{"formula": "ZnSn₂O₃", "case": "atomically thin sheet, ε_biax = +4% in plane", "xc": "PET-OMAD-S (machine-learned potential)", "energy relative to the unstrained cell [meV/atom]": 21.81, "mean in-plane stress, positive in tension [N/m]": 2.326}
{"formula": "MgZnO2", "sg": "P3m1", "case": "+3% uniaxial strain along [11-20], other dimensions held", "xc": "MACE-MPA-0 (machine-learned potential)", "energy relative to the unstrained cell [meV/atom]": 6.249, "uniaxial stress, positive in tension [GPa]": 5.235}